First-principles data

CaPdSeO6 in #149; DSH; theoretical widest gap near the Fermi level: 4.885 eV; theoretical gap between filled and empty levels: 4.885 eV
wurtz-stannite Ag2CdGeS4, Fe at the Ag position, sublattice concentration 1/8; DFT-r2SCAN; net spin moment of the cell: 3.074 μB; largest spin moment on one atom: 2.912 μB
barium titanate (BaTiO3) in #15, (001) slab, thickness t = 11.9 Å; DFT (LDA) (remark: doubtful: it includes the strain energy of another functional's geometry); surface energy: 0.79 J/m2
6H-zinc sulfide, neutral Zn monovacancy (site 1 of 3), periodic cell with 36 atoms; DFT-r2SCAN; mean outward shift of the defect site's first shell of neighbours: -0.045 Å; largest shift of a host atom: 0.082 Å
chalcopyrite zinc germanium phosphide in #122, Bi at the Ge position, sublattice concentration 1/16; SevenNet-0+D3(BJ) (machine-learned potential); substitution energy: 1.33 eV
D024 TiPt3 in P63/mmc, La substituting for Ti (site 2 of 2), 1 in 8; r²SCAN+SOC (remark: doubtful: it includes the strain energy of another functional's geometry); substitution energy: 1.13 eV
In2TeS, sheet; DFT (LDA) (remark: doubtful); ionization energy: 5.74 eV
Ca4PAsBr2 in #10, I at the Br position (site 2 of 2), sublattice concentration 1/8; DFT-PBEsol; theoretical widest gap near the Fermi level: 1.332 eV; theoretical gap between filled and empty levels: 1.332 eV
ScSe2 (001) surface in #12, thickness t = 15.7 Å; DFT-HSE06; ionization energy: 5.63 eV
ScHf4Zn5 in P4/mmm, (110) surface, 9.2 Å film; DFT-r2SCAN; surface energy: 1.82 J/m2
La2Pt3InGa4 in #21, Cd at the Ga position (site 1 of 3), sublattice concentration 1/12; rMS-RPBEl (remark: doubtful: it includes the strain energy of another functional's geometry); substitution energy: 1.29 eV
WPdNi6 in P4/mmm, Pt substituting for Pd, 1 in 4; DFT-HSE06; substitution energy: -0.31 eV
Pt2Ni8Ga (110) surface in #12, thickness t = 10.4 Å; DFT-r2SCAN; net moment: 0.54 μB/atom
ZrCoZnIn in #216, neutral In on the Zn site, periodic cell with 32 atoms; DFT-HSE06; density of states within about 0.4 eV of the Fermi level: 0.202 states/eV per atom
Zr2TiNi4Sb4 in #121, Bi at the Sb position (site 1 of 2), sublattice concentration 1/12; DFT-HSE06; theoretical widest gap near the Fermi level: 0.669 eV; theoretical gap between filled and empty levels: 0.669 eV
L12 PtNi3 (111) surface in #221, thickness t = 6.2 Å; DFT-HSE06; density of states within about 0.2 eV of the Fermi level: 0.305 states/eV per atom; spin polarisation near the Fermi level: -41.29 %; largest spin moment on one atom: 1.206 μB
MnAl2Ge in #63; DFT-HSE06 (remark: doubtful: it includes the strain energy of another functional's geometry); energy of formation: 0.21 eV/atom
MoCo2Al in #225; PET-OMat-S (machine-learned potential); lowest optical phonon at the zone centre (negative if imaginary): 184.8 cm⁻¹
Bi2Sb4SeTe8 in #8, two-dimensional crystal, number of layers: 2; PBEsol+D3 (remark: doubtful); electron affinity: 4.31 eV
Zr2GaN in #194, Nb at the Zr position, sublattice concentration 1/16; DFT-r2SCAN; density of states within about 0.4 eV of the Fermi level: 0.364 states/eV per atom
YCuHf2N4 in #63; DFT-r2SCAN; energy of formation: -1.53 eV/atom
potassium uranate (K2UO4) in #65; DFT-HSE06; theoretical widest gap near the Fermi level: 4.034 eV; theoretical gap between filled and empty levels: 4.034 eV
LaTiPO in #129, Y at the La position, sublattice concentration 1/8; DFT-HSE06; density of states within about 0.4 eV of the Fermi level: 0.328 states/eV per atom
TaMoSi2C4 in P3m1; TM (remark: doubtful: it includes the strain energy of another functional's geometry); energy of formation: 0.09 eV/atom
Ta5Pd in Cmmm; DFT-r2SCAN; lattice constant a: 4.679 Å; lattice constant b: 13.52 Å; lattice constant c: 3.312 Å; density: 16.03 g/cm³; mean distance to the nearest neighbour: 2.791 Å; shortest distance between two atoms: 2.775 Å
Ni2Ga2Al (11-20) surface in #164, thickness t = 8.0 Å; DFT-HSE06; density of states within about 0.2 eV of the Fermi level: 0.324 states/eV per atom
Ge3Si6C in #160; DFT-r2SCAN; lowest optical phonon at the zone centre (negative if imaginary): 66.69 cm⁻¹
Mg3Ga2Al (010) surface in #72, thickness t = 14.2 Å; PET-OMat-S (machine-learned potential); surface energy: 0.56 J/m2
TaW2MoP4 in P-6m2, (11-20) surface, 6.5 Å film; DFT-HSE06; work function: 4.52 eV
NbRh (001) surface in #51, thickness t = 14.4 Å; DFT-HSE06; theoretical band gap: 0.00 eV; vs lab value: bulk NbRh (L1_0, P4/mmm): band gap = 0 eV (a metal, no gap)
Y3Ag2Al7 in C2/m, Pb substituting for Al (6-fold site), 1 in 21; DFT-HSE06; substitution energy: 1.13 eV
Rh5In6 (001) surface in #71, thickness t = 6.8 Å; DFT-r2SCAN; mean distance to the nearest neighbour: 2.705 Å; distance between the film's outermost nuclei: 4.807 Å; shortest distance between two atoms: 2.647 Å